[GGA-PBEsol] Hf3NiSi3 (C2/m), point defect Ge(Si) (next to 7 Hf, 1 Ni and 1 Si), 1 in 18: density of states within about 0.4 eV of the Fermi level = 0.442 states/eV per atom
[GGA-PBEsol] Hf5Si4 (P63/mcm), As substituting for Si (8-fold site), 4.17% As: density of states within about 0.4 eV of the Fermi level = 0.431 states/eV per atom